| Crystal | Space group | Case | Functional | Average DOS within approximately ±0.4 eV of the Fermi level [states/eV per atom] |
|---|---|---|---|---|
| WZnAl2 | I-4m2 | neutral Al-on-Zn antisite, 36-atom cell | r²SCAN+SOC | 0.145 |